Mn$_{2}$FeCo$_{5}$Ni$_{12}$ in #6 by HSE06 → calculated band gap 0.00 eV
CrNiRh$_{2}$ in #123 by PBEsol+DMFT → calculated band gap 0.00 eV